formula, symmetry, functional, remark, result
Mg2HgZn2Se5, I-4m2, r2SCAN and r2SCAN+rVV10, signs depend on the cell's orientation, purely electronic Pockels coefficient r51 2.87 pm/V; purely electronic Pockels coefficient r13 2.68 pm/V
Mg3In2S6, R3, r2SCAN and r2SCAN+rVV10, signs depend on the cell's orientation, purely electronic Pockels coefficient r13 0.54 pm/V; purely electronic Pockels coefficient r11 -1.30 pm/V; purely electronic Pockels coefficient r33 -1.10 pm/V; purely electronic Pockels coefficient r51 0.54 pm/V; purely electronic Pockels coefficient r22 -0.03 pm/V; purely electronic Pockels coefficient r41 0.00 pm/V